Simulation summary

1. (100)-oriented InGa2As3 surface in Imm2, t_film = 10.2 Å: r2SCAN+D3(BJ)-ATM ionization potential (IP) 5.13 eV
2. (11-20)-oriented In2PAs surface in R3m, t_film = 8.6 Å: LDA ionization potential (IP) 5.19 eV
3. In2TeSe, sheet: r2SCAN (remark: doubtful) ionization potential (IP) 5.84 eV
4. wurtzite BP in P63mc, (10-10) surface, 11.0 Å film: PBE+D3(BJ) ionization potential (IP) 5.00 eV